Simulation summary

| Crystal | Symmetry | System | Functional | Result |
|---|---|---|---|---|
| CeNi4Cd | F-43m | -0.75% uniaxial strain along [001] | PET-OMat-S (machine-learned potential) | lowest zone-center optical phonon frequency (negative if imaginary) 105.7 cm⁻¹ |
| Bi1 Li1 O3 | #167 | - | DFT (PBEsol) | lowest zone-center optical phonon frequency (negative if imaginary) -168.8 cm⁻¹ |
| K1 O2 V1 | #123 | - | MACE-MPA-0 (machine-learned potential) | lowest zone-center optical phonon frequency (negative if imaginary) -455.4 cm⁻¹ |
| Cd4 S1 Se1 Te2 | #25 | - | rVV10 | lowest zone-center optical phonon frequency (negative if imaginary) 29.67 cm⁻¹ |
| Al1 Bi1 Ga1 P1 | #25 | - | r2SCAN+rVV10 | lowest zone-center optical phonon frequency (negative if imaginary) 51.49 cm⁻¹ |
| MgZnO2 | P4/mmm | -2.25% biaxial strain in the (100) plane, other dimensions held | DFT (PBE) | lowest zone-center optical phonon frequency (negative if imaginary) 183.1 cm⁻¹; average high-frequency dielectric constant 4.178 |
| Ba1 O2 Se1 Zr1 | #123 | pressure: 10 GPa | PET-MAD-S 1.6 (machine-learned potential) | lowest zone-center optical phonon frequency (negative if imaginary) -112.4 cm⁻¹ |
| In1 Te1 | #194 | ε_biax = -1.2% in the (0001) plane | PBEsol+D3(BJ) | lowest zone-center optical phonon frequency (negative if imaginary) 26.44 cm⁻¹ |